Calculations on AlI$_3$ adsorbed on the Al-terminated Al$_3$Ta(110) surface precovered with 17.2 Al atoms/nm² (slab cell with a surface area of 1.4 nm²) with rev-vdW-DF2 yield a shortest adsorbate-surface Al-Al bond length of 2.79 Å, a smallest bond length between I of the adsorbate and Al of the surface of 3.03 Å and a maximum Al-I bond length within the adsorbate of 2.66 Å.